{"formula": "bare Cu(111) vs. methylated a-SiO2 as a SiOCH model (2.8 nm⁻² Si-CH3, 1.4 nm⁻² OH)", "case": "initial uptake of RuO4 after the inhibitor 1,3-dimethylimidazol-2-ylidene (100 Pa; a full layer wherever it stays), 10 Pa precursor partial pressure", "xc": "transition-state theory on optB88-vdW//r2SCAN+rVV10 (no better than guessing on published processes)", "remark": "r2SCAN+rVV10 missed its lab check on sticking probabilities; first steps on ideal surfaces, not a film's selectivity; one patch of a glass that a learned potential made; the slab may have a lower form; this approach missed its lab check on selectivity; uptake on Cu(111) may be too high; uptake on SiOCH may be too low", "log10(R_Cu(111)/R_SiOCH) for uptake at 250 °C": 10.5, "log10(R_Cu(111)/R_SiOCH) for uptake at 350 °C": 9.5}